{"compound": "molybdenum", "space_group": "Im-3m", "system": "substitutional Ti-Cl pair (both on Mo sites), 108-site cell, d_pair = 2.60 Å, site-to-site distance 3.15 Å, 4 host neighbors in common", "method": "DFT (r2SCAN)", "relaxation volume difference ΔΩ_rel (pair minus sum of isolated defects) [Å^3]": 0.8, "max. displacement of a matrix atom [Å]": 0.05, "QTAIM atomic charge q(Ti) [e]": 1.18, "shortest Ti-Mo interatomic distance [Å]": 2.72, "off-centre shift of titanium relative to its lattice site [Å]": 0.04, "QTAIM atomic charge q(Cl) [e]": -0.83}